Calculated properties

When MnCoSn4 (#97) is calculated with DFT-HSE06, the N(E) within ~0.2 eV of EF is 0.330 states/eV per atom, the degree of spin polarisation around EF is -8.26 % and the maximum local spin moment is 3.649 Bohr magnetons.

When a neutral Pd vacancy in CaPdAlSi2 (I-4m2) (45-atom cell, from the pure elements) is calculated with SevenNet-l3i5 (machine-learned potential), the energy of formation is 1.9 eV.

When Te substituting for Si in akimotoite (MgSiO3) (R-3) (1 in 8) is calculated with HISS, the calculated widest gap in the density of states around EF is 5.232 eV and the calculated energy of the lowest unoccupied state relative to the highest occupied state is 5.232 eV. Experimentally, undoped MgSiO3 (enstatite, Pbca) has a band gap of 8.8 eV (300 K, normal-incidence specular reflectance).

When YScO4 (Cm) is calculated with HISS, the calculated widest gap in the density of states around EF is 6.266 eV and the calculated energy of the lowest unoccupied state relative to the highest occupied state is 6.266 eV.

When LaYAg2 (110) (#225) (5.2 Å film) is calculated with SOGGA (remark: doubtful: it includes the strain energy of another functional's geometry), the E_surf is 1.0 J m⁻².

We ran TM on a substitutional cadmium impurity at the manganese site (Cd(Mn)) in CsMnF4 (#85) (1 in 4) and found that its net magnetic moment of the simulation cell (spin only) is 11 Bohr magnetons and its maximum local spin moment is 3.560 Bohr magnetons.

We ran PBEsol+D3(BJ) on CsKSiH6 (110) (#216) (11.4 Å film) and found that its ionization energy is 4.0 eV.

We ran r2SCAN+SOC on the (100) surface of Pt7Sn3 (C2/m) (15.2 Å film) and found that its E_surf is 0.9 J m⁻².

We ran DFT-HSE06 on Sc3TiIr4 (110) (#123) (4.4 Å film) and found that its calculated VBM–CBM gap is 0.0 eV.

When WRh5 (#38) is calculated with DFT-HSE06 (remark: doubtful: it includes the strain energy of another functional's geometry), the E_form is -0.2 eV per atom.

We ran HISS+SOC on InGaNAs (110) (#26) (9.9 Å film) and found that its calculated VBM–CBM gap is 1.6 eV.

We ran DFT-PBEsol on Hg substituting for In in Cs2RbInI4 (P2/m) (1 in 4) and found that its ΔE_sub is 1.2 eV.